DFT results

We ran rigid-ion Morse (force field) on Sn$_{6}$SiGeO$_{16}$ (Pmmm) and found that its VRH shear modulus G is 118.7 GPa, its E$_{Hill}$ is 303.2 GPa, its highest Γ-point phonon frequency of the simulation cell is 920.1 cm⁻¹ and its ΔE$_{mix}$ vs. Immm Sn$_{3}$GeO$_{8}$ and Immm Sn$_{3}$SiO$_{8}$ is 0.933 meV atom⁻¹. When HfSn$_{4}$S$_{10}$ (C2/m) is calculated with MACE-MPA-0+D3(BJ) (machine-learned potential), the VRH shear modulus G is 25.21 GPa, the E$_{Hill}$ is 63.37 GPa and the polycrystalline Poisson's ratio ν (Hill average) is 0.257. When zincblende CdS (F-43m) is calculated with PET-OMAD-S+D3(BJ) (machine-learned potential), the VRH shear modulus G is 15.47 GPa, the E$_{Hill}$ is 42.98 GPa, the second-order elastic constant C$_{11}$ is 75.70 GPa, the second-order elastic constant C$_{12}$ is 59.27 GPa, the second-order elastic constant C$_{44}$ is 23.60 GPa and the polycrystalline Poisson's ratio ν (Hill average) is 0.389. Experimentally, CdS (P63mc) has a Young's modulus of 41 GPa (polycrystal, 298 K). Experimentally, CdS (hexagonal, P63mc) has a shear modulus of 15 GPa (293 K, polycrystal average from single-crystal data) and a Poisson's ratio of 0.38 (polycrystal, 293 K). When InAl$_{2}$GaO$_{6}$ (R3) is calculated with MACE-MPA-0 (machine-learned potential), the VRH shear modulus G is 98.40 GPa, the E$_{Hill}$ is 252.1 GPa, the second-order elastic constant C$_{11}$ is 364.6 GPa, the second-order elastic constant C$_{12}$ is 155.0 GPa, the second-order elastic constant C$_{13}$ is 102.9 GPa and the second-order elastic constant C$_{33}$ is 297.5 GPa. We ran DFT-r2SCAN on CuAu-ordered AlGaN2 (P-4m2) and found that its VRH shear modulus G is 118.7 GPa, its E$_{Hill}$ is 297.5 GPa, its ΔE$_{mix}$ vs. F-43m GaN and F-43m AlN is 0.991 meV atom⁻¹, its polycrystalline Poisson's ratio ν (Hill average) is 0.254, its longitudinal sound speed in the polycrystalline material is 8.706 km/s and its polycrystalline transverse sound velocity is 5.001 km/s. We ran PET-MAD-S 1.6 (machine-learned potential) on Ca3Ag3As2P (P-62m) and found that its VRH shear modulus G is 39.77 GPa, its E$_{Hill}$ is 98.89 GPa, its second-order elastic constant C$_{11}$ is 114.2 GPa, its second-order elastic constant C$_{12}$ is 39.93 GPa, its second-order elastic constant C$_{13}$ is 37.16 GPa and its second-order elastic constant C$_{33}$ is 121.0 GPa. When Mg$_{4}$Ti$_{2}$SiGeO$_{12}$ (R3) is calculated with rigid-ion Morse (force field), the VRH shear modulus G is 81.85 GPa, the E$_{Hill}$ is 212.8 GPa, the second-order elastic constant C$_{11}$ is 346.9 GPa, the second-order elastic constant C$_{12}$ is 144.2 GPa, the second-order elastic constant C$_{13}$ is 83.99 GPa and the second-order elastic constant C$_{33}$ is 293.0 GPa. We ran PET-OMat-S (machine-learned potential) on Mg$_{4}$Cd$_{2}$P$_{2}$ICl$_{5}$ (I4/mmm) and found that its VRH shear modulus G is 27.29 GPa, its E$_{Hill}$ is 68.73 GPa, its highest Γ-point phonon frequency of the simulation cell is 326.3 cm⁻¹ and its ΔE$_{mix}$ vs. P4/mmm Mg$_{2}$CdPCl$_{3}$ and P4/mmm Mg$_{2}$CdPI$_{3}$ is 1.889 meV atom⁻¹. We ran DFT-PBE on InAlGa2Sb4 (Pmm2) (remark: doubtful) and found that its VRH shear modulus G is 23.89 GPa, its E$_{Hill}$ is 60.55 GPa, its polycrystalline Poisson's ratio ν (Hill average) is 0.268, its calculated Vickers hardness (empirical relation) is 3.607 GPa, its longitudinal sound speed in the polycrystalline material is 3.864 km/s and its polycrystalline transverse sound velocity is 2.177 km/s. When Ca2HfZrS6 (R3) is calculated with DFT-PBE, the VRH shear modulus G is 26.15 GPa, the E$_{Hill}$ is 69.48 GPa, the highest Γ-point phonon frequency of the simulation cell is 346.2 cm⁻¹ and the ΔE$_{mix}$ vs. R32 CaZrS$_{3}$ and R32 CaHfS$_{3}$ is -0.199 meV atom⁻¹. When Cd2STe (P3m1) is calculated with PET-OMat-S+D3(BJ) (machine-learned potential), the VRH shear modulus G is 11.89 GPa, the E$_{Hill}$ is 32.90 GPa, the second-order elastic constant C$_{11}$ is 65.02 GPa, the second-order elastic constant C$_{12}$ is 40.86 GPa, the second-order elastic constant C$_{13}$ is 34.01 GPa and the second-order elastic constant C$_{33}$ is 75.13 GPa. When GeSiO$_{4}$ (Pmmm) is calculated with PBE+D3, the VRH shear modulus G is 153.9 GPa and the E$_{Hill}$ is 378.5 GPa. When CaCd$_{3}$Ge (P4/nmm) is calculated with PET-MAD-S 1.6 (machine-learned potential), the VRH shear modulus G is 15.39 GPa, the E$_{Hill}$ is 41.79 GPa, the second-order elastic constant C$_{11}$ is 67.21 GPa, the second-order elastic constant C$_{12}$ is 37.22 GPa, the second-order elastic constant C$_{13}$ is 36.43 GPa and the second-order elastic constant C$_{33}$ is 89.52 GPa. When rhombohedral Bi$_{2}$Se$_{3}$ (R-3m) is calculated with PET-MAD-S 1.6+D3(BJ) (machine-learned potential), the VRH shear modulus G is 19.17 GPa, the E$_{Hill}$ is 48.43 GPa, the second-order elastic constant C$_{11}$ is 71.48 GPa, the second-order elastic constant C$_{12}$ is 21.10 GPa, the second-order elastic constant C$_{13}$ is 21.69 GPa and the second-order elastic constant C$_{33}$ is 43.16 GPa. Experimentally, Bi2Se3 (R-3m) has a Young's modulus of 58.6 GPa (thin film on sapphire, approximate value). We ran PET-MAD-S 1.6 (machine-learned potential) on Cs4SnPb3I12 (I4/m) and found that its VRH shear modulus G is 6.78 GPa, its E$_{Hill}$ is 17.81 GPa, its highest Γ-point phonon frequency of the simulation cell is 116.2 cm⁻¹ and its ΔE$_{mix}$ vs. P4/mbm CsSnI$_{3}$ and P4/mbm CsPbI$_{3}$ is 1.149 meV atom⁻¹. We ran MACE-MPA-0 (machine-learned potential) on TiSiO$_{4}$ (P2) and found that its VRH shear modulus G is 20.26 GPa, its E$_{Hill}$ is 45.52 GPa, its polycrystalline Poisson's ratio ν (Hill average) is 0.123, its longitudinal sound speed in the polycrystalline material is 4.433 km/s, its polycrystalline transverse sound velocity is 2.905 km/s and its elastic-constant Debye temperature T$_{D}$ is 375.0 K.